Calculated properties

formula & symmetry & case & functional & remark & activation energy for net-transport (not tracer) diffusion of Pd along the b axis at 300 °C [eV] & log10 of the mass-transport (non-tracer) diffusion coefficient of Pd along the b axis in cm²/s at 100 °C & log10 of the mass-transport (non-tracer) diffusion coefficient of Pd along the b axis in cm²/s at 300 °C & log10 of the mass-transport (non-tracer) diffusion coefficient of Pd along the b axis in cm²/s at 400 °C & frequency factor D0 of the palladium net-transport diffusivity (not the tracer value), b-axis direction [cm²/s] & activation volume for net-transport (non-tracer) diffusion of Pd along the b axis [atomic volumes] \\
\hline
palladium monosilicide & Pnma & at stoichiometry & r2SCAN + transition-state theory with r2SCAN vibrations & this method missed its lab check on diffusion in compounds; a lower path may exist & 2.34 & -33.2 & -22.2 & -19.1 & 0.03 & 0.93 \\